{"formula": "RuNi₂Al₃", "sg": "P-3m1, No. 164", "xc": "r²SCAN+rVV10", "average DOS within approximately ±0.2 eV of the Fermi level [states/eV per atom]": 0.487}